Calculated properties

According to DFT-r2SCAN, orthorhombic CuPdPt2O6 (Cmmm, No. 65) (remark: elastically unstable) has an elastic constant C44 of -44.8 GPa. At the DFT-r2SCAN level, orthorhombic AgCuRuO4 (Imma, No. 74) shows an elastic constant C55 of 13.2 GPa.